[r2SCAN] ZrLu3 [No. 221], at the lattice parameters of Sc3Zr: density of states within about 0.2 eV of the Fermi level = 1.144 states/eV per atom, mean Fermi velocity = 2.941 10⁵ m/s, Drude plasma energy (mean over directions) = 3.478 eV, resistivity times mean free path, ρλ (mean over directions) = 13.46 10⁻¹⁶ Ω m²
[optPBE-vdW] GaInMo2O6 [No. 6]: calculated band gap = 0.0 eV
[HSE06] VHf3O8 [No. 71]: calculated band gap = 2.6 eV
[r2SCAN] Ga4Se3S5 [No. 1], (001) plane strained biaxially by +2.4%: static dielectric constant = 9
[PBEsol] Au2Ir [No. 139]: Drude plasma energy (along c) = 3.971 eV, resistivity times mean free path, ρλ (mean over directions) = 8.351 10⁻¹⁶ Ω m², resistivity times mean free path, ρλ (in the basal plane) = 7.018 10⁻¹⁶ Ω m², resistivity times mean free path, ρλ (along c) = 13.47 10⁻¹⁶ Ω m²
[r²SCAN+D3(BJ)] rhombohedral WS2, (0001) plane strained biaxially by +2.4%: energy relative to the unstrained cell = 19.00 meV/atom, mean in-plane stress, positive in tension = 6.910 GPa
[MS-B86bl] NiPtW2 [No. 25]: volume = 14 Å³/atom
[PBEsol] NbZrCu2 [P4mm]: bulk modulus = 153 GPa